First-principles data

AlxGa1−xN (x = 0.0625)/In0.25Al0.625Ga0.125N heterojunction, coherently strained to (0001)-oriented GaN
functional: HSE06+SOC
remark: the electron barrier from the first layer into the second missed its lab check
conduction band offset E_c(In0.25Al0.625Ga0.125N) − E_c(Al0.0625Ga0.9375N): -0.138 eV

In0.6875Al0.125Ga0.1875As0.6875Sb0.3125/InAs0.5625P0.125Sb0.3125 heterojunction, coherently strained to (001)-oriented GaSb
functional: HSE06+SOC
conduction band offset E_c(InAs0.5625P0.125Sb0.3125) − E_c(In0.6875Al0.125Ga0.1875As0.6875Sb0.3125): -0.152 eV
theoretical energy gap of InAs0.5625P0.125Sb0.3125: 0.125 eV

In0.125Al0.875As0.5Sb0.5/Al0.75Ga0.25As0.5625Sb0.4375 on InP(001)
functional: HSE06+SOC
conduction band offset E_c(Al0.75Ga0.25As0.5625Sb0.4375) − E_c(In0.125Al0.875As0.5Sb0.5): 0.061 eV

In0.375Al0.625As0.625P0.375/In0.3125Al0.1875Ga0.5P heterojunction, coherently strained to (001)-oriented GaAs
functional: HSE06+SOC
conduction band offset E_c(In0.3125Al0.1875Ga0.5P) − E_c(In0.375Al0.625As0.625P0.375): 0.129 eV

gallium nitride/InxAl1−xN (x = 0.25) heterojunction, coherently strained to (10−10)-oriented GaN
functional: HSE06+SOC
conduction band offset E_c(In0.25Al0.75N) − E_c(GaN): -0.013 eV
theoretical energy gap of In0.25Al0.75N: 3.526 eV

Si1−xSnx (x = 0.09375)/Si1−xGex (x = 0.53125) heterojunction, coherently strained to (110)-oriented Si0.75Ge0.25
functional: HSE06+SOC
remark: the electron barrier from the first layer into the second missed its lab check
conduction band offset E_c(Si0.46875Ge0.53125) − E_c(Si0.90625Sn0.09375): 0.219 eV
valence band offset E_v(Si0.90625Sn0.09375) − E_v(Si0.46875Ge0.53125): -0.210 eV
theoretical energy gap of Si0.90625Sn0.09375: 0.852 eV

In0.1875Al0.4375Ga0.375As0.375Sb0.625/gallium antimonide heterojunction, coherently strained to (110)-oriented GaSb
functional: HSE06+SOC
conduction band offset E_c(GaSb) − E_c(In0.1875Al0.4375Ga0.375As0.375Sb0.625): 0.020 eV

InxAl1−xAs (x = 0.0625)/In0.5625Al0.4375As0.375P0.625 heterojunction, coherently strained to (110)-oriented GaAs
functional: HSE06+SOC
conduction band offset E_c(In0.5625Al0.4375As0.375P0.625) − E_c(In0.0625Al0.9375As): 0.008 eV

In0.4375Al0.5625As/In0.4375Al0.5625P on In0.875Ga0.125P(001)
functional: HSE06+SOC
conduction band offset E_c(In0.4375Al0.5625P) − E_c(In0.4375Al0.5625As): -0.009 eV

AlP1−xSbx (x = 0.9375)/InAs0.125P0.5625Sb0.3125 heterojunction, coherently strained to (001)-oriented GaSb
functional: HSE06+SOC
conduction band offset E_c(InAs0.125P0.5625Sb0.3125) − E_c(AlP0.0625Sb0.9375): -0.997 eV
theoretical energy gap of InAs0.125P0.5625Sb0.3125: 0.515 eV

In0.5Al0.5P/Si0.09375Ge0.90625 on GaAs(110)
functional: HSE06+SOC
remark: this method failed a lab check: barrier for electrons
conduction band offset E_c(Si0.09375Ge0.90625) − E_c(In0.5Al0.5P): -0.188 eV

In0.5Al0.5As0.1875P0.8125/In0.1875Al0.8125P0.875Sb0.125 heterojunction, coherently strained to (001)-oriented GaAs
functional: HSE06+SOC
remark: the electron barrier from the first layer into the second and hole barrier from the first layer into the second missed their lab checks
conduction band offset E_c(In0.1875Al0.8125P0.875Sb0.125) − E_c(In0.5Al0.5As0.1875P0.8125): -0.154 eV

Si0.53125Ge0.34375Sn0.125/germanium heterojunction, coherently strained to (001)-oriented Ge
functional: HSE06+SOC
conduction band offset E_c(Ge) − E_c(Si0.53125Ge0.34375Sn0.125): 0.125 eV
theoretical energy gap of Si0.53125Ge0.34375Sn0.125: 0.850 eV

InP1−xSbx (x = 0.5)/aluminum antimonide heterojunction, coherently strained to (001)-oriented InP0.5Sb0.5
functional: HSE06+SOC
conduction band offset E_c(AlSb) − E_c(InP0.5Sb0.5): 0.970 eV
valence band offset E_v(InP0.5Sb0.5) − E_v(AlSb): 0.068 eV
theoretical energy gap of InP0.5Sb0.5: 0.432 eV

Al0.25Ga0.75P0.3125Sb0.6875/indium phosphide heterojunction, coherently strained to (001)-oriented InP
functional: HSE06+SOC
conduction band offset E_c(InP) − E_c(Al0.25Ga0.75P0.3125Sb0.6875): -0.666 eV
theoretical energy gap of Al0.25Ga0.75P0.3125Sb0.6875: 1.214 eV

InxGa1−xAs (x = 0.6875)/GaAs1−xSbx (x = 0.5) heterojunction, coherently strained to (001)-oriented InAs0.25P0.75
functional: HSE06+SOC
conduction band offset E_c(GaAs0.5Sb0.5) − E_c(In0.6875Ga0.3125As): 0.466 eV
theoretical energy gap of GaAs0.5Sb0.5: 0.580 eV

AlAs1−xPx (x = 0.0625)/InxAl1−xP (x = 0.4375) heterojunction, coherently strained to (001)-oriented AlAs0.9375P0.0625
functional: HSE06+SOC
conduction band offset E_c(In0.4375Al0.5625P) − E_c(AlAs0.9375P0.0625): 0.045 eV
theoretical energy gap of In0.4375Al0.5625P: 2.254 eV

magnesium sulfide/InxAl1−xP (x = 0.5) heterojunction, coherently strained to (110)-oriented GaAs
functional: HSE06+SOC
remark: this method failed a lab check: barrier for electrons
conduction band offset E_c(In0.5Al0.5P) − E_c(MgS): -0.295 eV

magnesium sulfide/ZnS1−xTex (x = 0.3125) heterojunction, coherently strained to (001)-oriented ZnS0.6875Te0.3125
functional: HSE06+SOC
remark: the hole barrier from the first layer into the second missed its lab check
conduction band offset E_c(ZnS0.6875Te0.3125) − E_c(MgS): -0.356 eV

In0.5625Al0.4375As0.4375Sb0.5625/In0.1875Al0.8125As0.4375Sb0.5625 heterojunction, coherently strained to (001)-oriented InAs
functional: HSE06+SOC
conduction band offset E_c(In0.1875Al0.8125As0.4375Sb0.5625) − E_c(In0.5625Al0.4375As0.4375Sb0.5625): 0.403 eV
theoretical energy gap of In0.1875Al0.8125As0.4375Sb0.5625: 1.467 eV

InAs1−xSbx (x = 0.3125)/gallium antimonide heterojunction, coherently strained to (001)-oriented InAs0.6875Sb0.3125
functional: HSE06+SOC
conduction band offset E_c(GaSb) − E_c(InAs0.6875Sb0.3125): 0.596 eV
theoretical energy gap of InAs0.6875Sb0.3125: 0.073 eV

AlP0.4375Sb0.5625/In0.75Ga0.25As0.3125P0.6875 on AlP0.4375Sb0.5625(001)
functional: HSE06+SOC
remark: the electron barrier from the first layer into the second and hole barrier from the first layer into the second missed their lab checks
conduction band offset E_c(In0.75Ga0.25As0.3125P0.6875) − E_c(AlP0.4375Sb0.5625): -0.559 eV

GaAs1−xPx (x = 0.375)/In0.25Al0.375Ga0.375As0.375P0.625 heterojunction, coherently strained to (001)-oriented GaAs
functional: HSE06+SOC
conduction band offset E_c(In0.25Al0.375Ga0.375As0.375P0.625) − E_c(GaAs0.625P0.375): 0.105 eV

InxGa1−xAs (x = 0.3125)/InxGa1−xP (x = 0.5) heterojunction, coherently strained to (001)-oriented AlP0.625Sb0.375
functional: HSE06+SOC
conduction band offset E_c(In0.5Ga0.5P) − E_c(In0.3125Ga0.6875As): 0.401 eV

AlAs/In0.375Al0.4375Ga0.1875P on GaAs(001)
functional: HSE06+SOC
conduction band offset E_c(In0.375Al0.4375Ga0.1875P) − E_c(AlAs): 0.063 eV

In0.125Al0.25Ga0.625Sb/In0.4375Al0.4375Ga0.125As0.375Sb0.625 heterojunction, coherently strained to (110)-oriented InAs
functional: HSE06+SOC
conduction band offset E_c(In0.4375Al0.4375Ga0.125As0.375Sb0.625) − E_c(In0.125Al0.25Ga0.625Sb): -0.184 eV
theoretical energy gap of In0.4375Al0.4375Ga0.125As0.375Sb0.625: 0.944 eV

In0.3125Al0.3125Ga0.375As0.3125P0.6875/Zn0.6875Mg0.3125S0.1875Se0.8125 heterojunction, coherently strained to (110)-oriented Ge
functional: HSE06+SOC
remark: this method failed a lab check: barrier for electrons
conduction band offset E_c(Zn0.6875Mg0.3125S0.1875Se0.8125) − E_c(In0.3125Al0.3125Ga0.375As0.3125P0.6875): -0.291 eV

InxAl1−xP (x = 0.5625)/AlAs1−xPx (x = 0.125) heterojunction, coherently strained to (001)-oriented In0.5625Al0.4375P
functional: HSE06+SOC
conduction band offset E_c(AlAs0.875P0.125) − E_c(In0.5625Al0.4375P): -0.218 eV

InP1−xSbx (x = 0.3125)/InxGa1−xAs (x = 0.9375) heterojunction, coherently strained to (001)-oriented GaSb
functional: HSE06+SOC
conduction band offset E_c(In0.9375Ga0.0625As) − E_c(InP0.6875Sb0.3125): -0.426 eV
theoretical energy gap of InP0.6875Sb0.3125: 0.573 eV

Al0.3125Ga0.6875P0.8125Sb0.1875/GaAs on GaAs(001)
functional: HSE06+SOC
remark: the electron barrier from the first layer into the second and hole barrier from the first layer into the second missed their lab checks
conduction band offset E_c(GaAs) − E_c(Al0.3125Ga0.6875P0.8125Sb0.1875): -0.140 eV

Al0.5625Ga0.4375As0.8125P0.1875/AlP1−xSbx (x = 0.1875) heterojunction, coherently strained to (001)-oriented GaAs
functional: HSE06+SOC
remark: the electron barrier from the first layer into the second and hole barrier from the first layer into the second missed their lab checks
conduction band offset E_c(AlP0.8125Sb0.1875) − E_c(Al0.5625Ga0.4375As0.8125P0.1875): -0.408 eV

In0.4375Al0.5625P/AlAs0.9375Sb0.0625 on GaAs(001)
functional: HSE06+SOC
conduction band offset E_c(AlAs0.9375Sb0.0625) − E_c(In0.4375Al0.5625P): -0.048 eV
theoretical energy gap of In0.4375Al0.5625P: 2.257 eV